Computed values

Within r2SCAN+rVV10, C16H18Cu4I4N6 (No. 2) is found to have an average QTAIM atomic volume of Cu of 13.6 Å3, an average QTAIM atomic volume of C of 8.8 Å3, an average QTAIM atomic volume of N of 14.3 Å3, an average QTAIM atomic volume of H of 6.2 Å3 and an average QTAIM atomic volume of I of 47.7 Å3.

Within r2SCAN+rVV10, C11H14O4 (P21) is found to have an effective mass of holes in the b direction of 4.3 m_0, a hole effective mass at 4 degrees from the crystallographic c direction of 4.8 m_0 and a hole effective mass at 4° from the normal to the bc plane of 12 m_0.

Within DFT (r2SCAN), Ti6TaBi (Amm2) is found to have a C11 of 169 GPa, a C12 of 105 GPa, a C13 of 56.2 GPa, a C22 of 140 GPa, a C23 of 89.3 GPa and a C33 of 188 GPa.

CaBeSbH (No. 156) was studied in DFT (r2SCAN), where its first-neighbor distance r(Be–H) equals 1.45 Å, its first-neighbor distance r(Ca–H) equals 2.40 Å and its first-neighbor distance r(Be–Sb) equals 2.47 Å.

Mg7(HPO4)4(PO4)2 (P-1) was studied in r2SCAN shifted to the HSE06 gap, where its index of refraction at 22° to the a-axis for a wavelength of 589 nm equals 1.58, its n (λ = 589 nm, E at 35° to c) equals 1.60 and its refractive index for 589 nm light polarised at an angle of 35° to the b-axis equals 1.61.

Within DFT (r2SCAN), LiSmCu2P2 (P-3m1) is found to have an incompressibility of 97 GPa.

SrHf2F11 (Ibam) was studied in DFT (r2SCAN), where its N_4d(EF) of Sr in states/(eV·Sr atom) equals 0.019, its N_5d(EF) of Hf in states/(eV·Hf atom) equals 0.008 and its N_2p(EF) of F in states/(eV·F atom) equals 0.97.

C16H12ClFN2 (No. 2) was studied in r2SCAN+rVV10, where its first-neighbor distance r(H–N) equals 1.01 Å, its first-neighbor distance r(C–H) equals 1.08 Å, its first-neighbor distance r(C–N) equals 1.30 Å, its first-neighbor distance r(C–F) equals 1.36 Å, its closest C–C contact distance equals 1.37 Å and its first-neighbor distance r(C–Cl) equals 1.75 Å.

Within DFT (r2SCAN), YNi3B2 (P6/mmm) is found to have a shear modulus of 96.0 GPa, an elastic modulus of 249 GPa, a Poisson's ratio (μ) of 0.29, a ρ of 7.19 g/cc, a hydrostatic bulk modulus of 201 GPa and a universal anisotropy of 0.28.

V2Ni13 (No. 2) was studied in DFT (r2SCAN), where its D(EF) equals 0.99 per eV per atom.

Y8AsTe4S3 (No. 166) was studied in r2SCAN+rVV10, where its mean interband ε″ (800–2500 nm) equals 24.

Within r2SCAN+rVV10, RbAs4O6At (No. 191) is found to have a calculated minimum direct band gap of 3.22 eV, a calculated Eg^SOC of 2.45 eV and a calculated smallest same-k valence-to-conduction gap with SOC of 2.95 eV.

NaLi5Br6 (No. 12) was studied in DFT (r2SCAN), where its electron DOS effective mass equals 0.36 m_0, its effective DOS Nc (T = 300 K) equals 5.4e+18 per cm³, its E_CB2 − E_CB1 equals 0.75 eV, its hole effective mass mh* equals 1.7 m_0, its m*_DOS,h equals 7.4 m_0 and its Nv at room temperature equals 5e+20 per cm³.

BaSrGa2Si2 (P63/mmc) was studied in DFT (r2SCAN), where its principal EFG component Vzz at the Ba site equals -2.73 ×10²¹ V/m², its EFG asymmetry parameter η at the Ba site equals 0.00, its modulus of the barium nuclear quadrupole coupling e²Qq/h equals 15.6 MHz, its highest NQR transition frequency for Ba equals 7.79 MHz, its principal EFG component Vzz at the Sr site equals 1.41 ×10²¹ V/m² and its EFG asymmetry parameter η at the Sr site equals 0.00.

Within DFT (r2SCAN), Hf3NbC2As2 (P3m1) is found to have a C_abs/V of a small sphere in water (400–700 nm) of 14 μm²/μm³ and a C_abs/V of a small sphere in water (700–1350 nm) of 5.4 μm²/μm³.

Within DFT (r2SCAN), Pd9ZnAl2 (No. 123) is found to have a first-neighbor distance r(Pd–Al) of 2.71 Å, a closest Pd–Pd contact distance of 2.73 Å and a first-neighbor distance r(Pd–Zn) of 2.74 Å.